First-principles data

A-type La2O3, La-site Y adjacent to La-site Al, charge +1, spin 1/2, about C1 symmetry, nucleus: La with 7 O at 2.35 to 2.69 Å, 2.6 Å from the atom with the most spin by HSE (remark: a lower, rearranged state exists; the isotropic part lacks core polarization) -> smallest-magnitude principal value of the ¹³⁹La hyperfine tensor -17.5 MHz, intermediate-magnitude principal value of the ¹³⁹La hyperfine tensor -31.9 MHz, ¹³⁹La A-tensor principal component (largest in magnitude) -33.0 MHz
zircon-type HfSiO4, Hf-site La adjacent to Si-site Al, charge -1, spin 1/2, about C1 symmetry, nucleus: La with 8 O at 2.30 to 2.48 Å, part of the defect, 4.8 Å from the atom with the most spin by HSE (remark: the isotropic part lacks core polarization) -> smallest-magnitude principal value of the ¹³⁹La hyperfine tensor 16.3 MHz, intermediate-magnitude principal value of the ¹³⁹La hyperfine tensor 16.3 MHz, ¹³⁹La A-tensor principal component (largest in magnitude) 51.8 MHz